| Compound | Space group | Theory | Remark | ΔH_mix relative to Ti2V3Mo2 (R-3m) and Hf2V3Mo2 (R-3m) [meV per atom] |
|---|---|---|---|---|
| HfMo2TiV3 | C2/m, no. 12 | PBEsol+SOC | doubtful: it includes the strain energy of another functional's geometry | 3.833 |
| Hf3Mo4TiV6 | Cm, no. 8 | HSE06 hybrid DFT | doubtful: the reference from which the result counts may be unsound | 13.58 |
| HfMo4Ti3V6 | Cm, no. 8 | HSE06 hybrid DFT | doubtful: the reference from which the result counts may be unsound | 5.243 |